Task: estimate the DFT (r2SCAN) result for the Cr impurity in the bcc-Mo Σ3(110) twist GB (substituting on the most compressed Mo site, one solute atom per 0.84 nm²) (remark: this method missed its lab check).
Answer: segregation energy from a substitutional site in bulk Mo (negative if bound) -0.02 eV